First-principles data

1. bare cubic TaN(100), distorted, F atom (bonded to Ta of the surface; one of 4 alike) of reacted SF4 (split into S (on Ta) and 4 × F (on Ta)), coverage 0.65 per nm²: r2SCAN+rVV10 (remark: the thin slab distorts; the surface is metastable, as it has a lower form; other products may be lower) bond length F-Ta (to the surface) 1.89 Å, height above the adsorbate-free surface's top heavy atom 1.4 Å